hexagonal nickel(II) sulfide by r²SCAN (remark: doubtful) => average Fermi velocity 3.471 10⁵ m/s
InBPSb (R3m), +1.5% biaxial strain in the (0001) plane by PBEsol => ε<sub>zz</sub> (z normal to the (0001) plane) -0.585 %
rock-salt ScN (Fm-3m) by PBEsol => D(E) averaged from about 0.2 eV below to about 0.2 eV above E<sub>F</sub> 0.029 states/eV per atom, isotropic shear modulus μ (Hill approximation) 167.2 GPa, Young's modulus (Voigt–Reuss–Hill average) 398.0 GPa, elastic stiffness coefficient c<sub>11</sub> 429.5 GPa, elastic stiffness coefficient c<sub>12</sub> 106.5 GPa, elastic stiffness coefficient c<sub>44</sub> 171.1 GPa
HgMgS2 (P3m1) by HSE06@PBE => calculated electronic band gap 1.75 eV
B3 zinc oxide, -4.5% [111] uniaxial strain by revPBE => strain energy 13.03 meV atom⁻¹, tension-positive uniaxial stress -6.878 GPa
trigonal ordered Hg<sub>0.5</sub>Cd<sub>0.5</sub>S (P3m1) by PET-MAD-S 1.6 (machine-learned potential) => elastic stiffness coefficient c<sub>44</sub> 10.98 GPa, Voigt-Reuss-Hill Poisson ratio ν<sub>VRH</sub> 0.390, polycrystalline P-wave velocity 3.528 km s⁻¹, aggregate shear-wave velocity V<sub>S</sub> 1.499 km s⁻¹, Θ<sub>D</sub> (elastic) 170.8 K
tetragonal Ga<sub>2</sub>ScYN<sub>4</sub> (P4mm) by PET-OMat-S (machine-learned potential) (remark: without LO-TO splitting) => highest Γ-point phonon frequency 734 cm^-1
rhombohedral WVZrC<sub>2</sub> (R3m) by r²SCAN => formation energy -0.47 eV per atom